DFT results

With the study of adsorption in HSE06 (starting from r2SCAN's structures), we obtain for a tetragonal Cu2PrGe2(103) slab (I4/mmm) a ΔE_ads(COOH) at the HSE06 level of -1.16 eV, an E_ads(COOH) − E_ads(HCOO) (HSE06) of 1.078 eV and a ΔE_ads(HCOO) at the HSE06 level of -2.24 eV.